Au3 Co1 Cu2 Sn6 (No. 12) was studied in PET-OMat-S (machine-learned potential), where its softest optical mode frequency at q = 0 (negative if unstable) equals 36.17 cm^-1.
A slab model of the (110) surface of Cd2 Sr1 (t ≈ 11 Å, outermost Cd atoms replaced with Mg) was studied in HSE12, where its workfunction equals 3.03 eV.
A nanosheet of Pd1 Pt3 Se8 (No. 166) (layer number N = 1) was studied in r2SCAN+D3(BJ)-ATM, where its E_vac − E_VBM equals 5.87 eV.
Within DFT-PBEsol, a (10-10)-oriented surface of Ir1 Pd1 Rh1 (No. 164) (slab thickness = 7.0 Å) is found to have a density of states within about 0.2 eV of the Fermi energy of 1.496 states/eV per atom.
Within PET-MAD-S 1.6 (machine-learned potential), Al2 Ga2 La1 Y1 (No. 164) is found to have a bulk modulus B of 70 GPa.
A neutral Zn antisite on the La site in Ga4 La2 Pt1 Zn3 (No. 115) (30-atom host supercell) was studied in DFT-HSE06, where its density of states within about 0.4 eV of the Fermi energy equals 0.343 states/eV per atom.
Ag substituting for Rh in Rh2Pt9Au (P4/mmm) (1 in 4) was studied in DFT-r2SCAN, where its a-axis length equals 3.945 Å, its c-axis lattice parameter equals 11.85 Å, its average distance from the dopant site to its 12 nearest neighbors equals 2.796 Å and its atomic volume change ΔΩ/Ω0 equals 0.758 %.
Within DFT-PBEsol, S4 Ti1 V1 (No. 109) is found to have a density of states within about 0.4 eV of the Fermi energy of 0.569 states/eV per atom and a highest Γ-point phonon frequency of the simulation cell of 416.2 cm^-1.
Au replacing Mg in La1 Mg1 N1 O1 (No. 26) (1 out of 8) was studied in DFT-PBEsol (remark: doubtful), where its net spin magnetization integrated over the cell equals 0.333 Bohr magnetons and its maximum spin magnetic moment on a single atom equals 0.086 Bohr magnetons.
Within DFT-HSE06, the neutral Ta vacancy (site 1 of 3) in Mo1 Ta5 (No. 123) (24-atom host supercell) is found to have a density of states within about 0.4 eV of the Fermi energy of 0.945 states/eV per atom.
Mg4Pt2Ga3 (C2/m) was studied in EV93, where its density of states within about 0.2 eV of the Fermi energy equals 0.254 states/eV per atom.
Within DFT-PBEsol, the (101) surface of Fe2Co4CGe2 (I4/mmm) (12.4 Å film) (remark: doubtful) is found to have a net magnetization of 0.23 μ_B/atom.
A (010)-oriented surface of Bi2 Cl1 S4 Sc1 (No. 12) (slab thickness = 5.9 Å) was studied in DFT-HSE06, where its specific surface energy equals 0.74 J m⁻².
Within DFT-HSE06, C1 N6 Nb4 Ta3 (No. 156) is found to have a C33 of 886.6 GPa, a C44 of 223.5 GPa and an isotropic Poisson ratio (VRH) of 0.211.
Within rVV10, Ca3Mn6S2I16 (P1) (far pair) is found to have a net spin magnetization integrated over the cell of 28 Bohr magnetons, a maximum spin magnetic moment on a single atom of 4.502 Bohr magnetons and a pairwise interaction energy ΔE_int (positive = repulsive) of -0.139 eV.
Within optB88-vdW, Nb1 Pd2 (No. 71) is found to have a density of states within about 0.4 eV of the Fermi energy of 0.639 states/eV per atom.
Co1 Ga2 (No. 63) was studied in DFT-HSE06 (remark: doubtful: it includes the strain energy of another functional's geometry), where its formation enthalpy equals -0.04 eV per atom.
Within DFT-PBEsol, Ag3 Gd3 Ge1 Si2 (No. 189) is found to have a net magnetization of 2.35 μ_B/atom.
A (111)-oriented surface of B1 Nb2 Ru6 (No. 225) (slab thickness = 9.1 Å) was studied in BEEF-vdW (remark: doubtful: it includes the strain energy of another functional's geometry), where its specific surface energy equals 2.73 J m⁻².
Within DFT-r2SCAN, a slab model of the (001) surface of Sc1 Se2 (t ≈ 10 Å, outermost Se atoms replaced with S) is found to have an E_vac − E_VBM of 5.77 eV.
Within DFT-PBEsol, the neutral Te vacancy in Ag3 Te1 (No. 12) (tellurium-rich, 32 atoms/cell) is found to have an E_form of 1.08 eV.
Within r2SCAN+D3(BJ)-ATM, a (001)-oriented surface of Al2 Ga1 In1 O6 (No. 15) (slab thickness = 10.4 Å) is found to have an E_vac − E_VBM of 7.19 eV.
Sb substituting for Cd (site 2 of 2) in Cd3Hg2S4Se (F222) (1 in 9) was studied in DFT-HSE06, where its computed widest gap in the density of states around EF equals 0.960 eV and its computed HOMO-LUMO gap equals 0.000 eV.
A (110)-oriented surface of Au1 La2 O1 P2 (No. 12) (slab thickness = 4.0 Å) was studied in DFT-HSE06 (remark: doubtful: it includes the strain energy of another functional's geometry), where its specific surface energy equals 0.83 J m⁻².
Zr3N4 (R-3m) was studied in DD-RSH-CAM, where its computed widest gap in the density of states around EF equals 1.948 eV and its computed HOMO-LUMO gap equals 1.948 eV. In the lab, Zr3N4 (cubic Th3P4 type, I-43d) shows a band gap of 1.6 eV (direct; spectroscopy combined with theory, soft X-ray spectroscopy).
Al1 Cl1 Hg1 S1 (No. 156) was studied in HSE06+D3(BJ), where its computed widest gap in the density of states around EF equals 1.791 eV and its computed HOMO-LUMO gap equals 1.791 eV.
Within evGW@r2SCAN, Al1 As1 Ga1 Sb1 (No. 1) is found to have a computed widest gap in the density of states around EF of 1.043 eV and a computed HOMO-LUMO gap of 1.043 eV.
Within r2SCAN+SOC, the (100) surface of Cs2PbF2Cl2 (I4/mmm) (7.3 Å film) (remark: doubtful: it includes the strain energy of another functional's geometry) is found to have a specific surface energy of 0.24 J m⁻².
Ni1 Sc3 Zn2 (No. 65) was studied in DFT-PBEsol, where its bulk modulus B equals 93 GPa.
Within SevenNet-0 (machine-learned potential), Mg4Pt2InAl (P-6m2) (remark: without LO-TO splitting) is found to have a top zone-centre optical mode of 288 cm^-1.
A (100)-oriented surface of Fe2 Ge2 Y1 (No. 139) (slab thickness = 5.9 Å) was studied in DFT-PBEsol, where its net magnetization equals 0.71 μ_B/atom.
Within DFT-r2SCAN, C substituting for B in Mo5B2P (Fmmm) (1 in 8) is found to have a substitution energy of 1.78 eV.